α-cristobalite SiO2(101) slab with single (Q3) silanols at a coverage of 4.9 nm⁻², surface O atom (bonded to Si, and to Hf of the adsorbate; 0.3 Å below the adsorbate-free surface's top heavy atom) beside the adsorbed product of the step O-H* + Hf(NEt2)4 → O-Hf(NEt2)3* + HNEt2, adsorbed at an areal density of 0.61/nm²
functional: PBEsol ΔSCF on r²SCAN+rVV10 geometries
remark: its lab check passed, but had no case like this; the product may have lower forms
O 1s core-electron binding energy (CEBE) from the adsorbate-free substrate's vacuum level on a scale anchored to one measured line: 536.28 eV
ΔBE(O 1s) vs. the substrate peak: -1.66 eV